{"compound": "Ga5P2Sb3", "space_group": "#160", "method": "PET-OMAD-S (machine-learned potential)", "C44 [GPa]": 27.16, "Poisson's ratio (Voigt–Reuss–Hill average)": 0.278, "hardness (Vickers, empirical estimate) [GPa]": 4.542, "polycrystalline longitudinal sound velocity [km/s]": 4.354, "transverse elastic wave velocity in the polycrystal [km/s]": 2.414, "elastic Debye temperature θ_D [K]": 273.9}
{"compound": "HfAuN", "space_group": "#139", "method": "MACE-MPA-0 (machine-learned potential)", "C44 [GPa]": 39.43, "Poisson's ratio (Voigt–Reuss–Hill average)": 0.341, "polycrystalline longitudinal sound velocity [km/s]": 3.978, "transverse elastic wave velocity in the polycrystal [km/s]": 1.954, "elastic Debye temperature θ_D [K]": 258.4}
{"compound": "V5WRu4", "space_group": "P4/mmm", "method": "SevenNet-l3i5 (machine-learned potential)", "C44 [GPa]": 45.49, "Poisson's ratio (Voigt–Reuss–Hill average)": 0.413, "polycrystalline longitudinal sound velocity [km/s]": 5.754, "transverse elastic wave velocity in the polycrystal [km/s]": 2.212, "elastic Debye temperature θ_D [K]": 310.8}
{"compound": "BeZnGe2As4", "space_group": "#121", "method": "DFT (PBEsol)", "C44 [GPa]": 57.24, "Poisson's ratio (Voigt–Reuss–Hill average)": 0.241, "polycrystalline longitudinal sound velocity [km/s]": 5.062, "transverse elastic wave velocity in the polycrystal [km/s]": 2.957, "elastic Debye temperature θ_D [K]": 354.6}
{"compound": "Ca4MgTe5", "space_group": "#166", "method": "PET-MAD-S 1.6 (machine-learned potential)", "C44 [GPa]": 31.00, "Poisson's ratio (Voigt–Reuss–Hill average)": 0.241, "polycrystalline longitudinal sound velocity [km/s]": 4.189, "transverse elastic wave velocity in the polycrystal [km/s]": 2.447, "elastic Debye temperature θ_D [K]": 256.5}
{"compound": "Zr10AlSnSb4", "space_group": "#97", "method": "PET-MAD-S 1.6 (machine-learned potential)", "C44 [GPa]": 42.79, "Poisson's ratio (Voigt–Reuss–Hill average)": 0.285}
{"compound": "Hf2Ni2GaSb", "space_group": "#122", "method": "SevenNet-l3i5 (machine-learned potential)", "C44 [GPa]": 30.38, "largest normal-mode wavenumber at the simulation cell's Brillouin-zone center [1/cm]": 231.3, "Poisson's ratio (Voigt–Reuss–Hill average)": 0.370, "polycrystalline longitudinal sound velocity [km/s]": 4.338, "transverse elastic wave velocity in the polycrystal [km/s]": 1.970, "elastic Debye temperature θ_D [K]": 250.9}
{"compound": "CoPt3", "space_group": "#123", "method": "PET-OMat-S (machine-learned potential)", "C44 [GPa]": 85.92, "Poisson's ratio (Voigt–Reuss–Hill average)": 0.327, "polycrystalline longitudinal sound velocity [km/s]": 4.091, "transverse elastic wave velocity in the polycrystal [km/s]": 2.074, "elastic Debye temperature θ_D [K]": 283.6}
{"compound": "Mg2ScZn", "space_group": "#139", "method": "MACE-MPA-0 (machine-learned potential)", "C44 [GPa]": 46.35, "Poisson's ratio (Voigt–Reuss–Hill average)": 0.249, "polycrystalline longitudinal sound velocity [km/s]": 5.189, "transverse elastic wave velocity in the polycrystal [km/s]": 2.998, "elastic Debye temperature θ_D [K]": 361.7}
{"compound": "TaVMo", "space_group": "#129", "method": "MACE-MPA-0 (machine-learned potential)", "C44 [GPa]": 22.29, "Poisson's ratio (Voigt–Reuss–Hill average)": 0.403, "polycrystalline longitudinal sound velocity [km/s]": 5.148, "transverse elastic wave velocity in the polycrystal [km/s]": 2.075, "elastic Debye temperature θ_D [K]": 278.0}
{"compound": "BaPt2In", "space_group": "P63/mmc", "method": "MACE-MPA-0 (machine-learned potential)", "C44 [GPa]": 16.73, "Poisson's ratio (Voigt–Reuss–Hill average)": 0.311, "polycrystalline longitudinal sound velocity [km/s]": 3.084, "transverse elastic wave velocity in the polycrystal [km/s]": 1.613, "elastic Debye temperature θ_D [K]": 180.8}
{"compound": "LaTa2Ir2", "space_group": "I4/mmm", "method": "PET-OMat-S (machine-learned potential)", "C44 [GPa]": 45.60, "Poisson's ratio (Voigt–Reuss–Hill average)": 0.332}
{"compound": "Ni2CuAl", "space_group": "#166", "method": "EAM (force field)", "C44 [GPa]": 28.29, "Poisson's ratio (Voigt–Reuss–Hill average)": 0.285}
{"compound": "Ba2AuO2F", "space_group": "#166", "method": "SevenNet-0+D3(BJ) (machine-learned potential)", "C44 [GPa]": 8.60, "Poisson's ratio (Voigt–Reuss–Hill average)": 0.417, "polycrystalline longitudinal sound velocity [km/s]": 3.060, "transverse elastic wave velocity in the polycrystal [km/s]": 1.155, "elastic Debye temperature θ_D [K]": 137.1}
{"compound": "NiB4", "space_group": "#166", "method": "PET-OMat-S (machine-learned potential)", "C44 [GPa]": 184.5, "Poisson's ratio (Voigt–Reuss–Hill average)": 0.236, "polycrystalline longitudinal sound velocity [km/s]": 9.819, "transverse elastic wave velocity in the polycrystal [km/s]": 5.773, "elastic Debye temperature θ_D [K]": 982.2}
{"compound": "Cd5SSe4", "space_group": "#82", "method": "Stillinger-Weber (force field)", "C44 [GPa]": 37.72, "Poisson's ratio (Voigt–Reuss–Hill average)": 0.249, "polycrystalline longitudinal sound velocity [km/s]": 4.213, "transverse elastic wave velocity in the polycrystal [km/s]": 2.434, "elastic Debye temperature θ_D [K]": 267.9}